Calculated properties

formula & system & method & remark & energy relative to the R3m phase [meV/atom] \\
\hline
4H-silicon carbide & initial space group P63mc & r²SCAN & doubtful: it includes the strain energy of another functional's geometry & 0.06 \\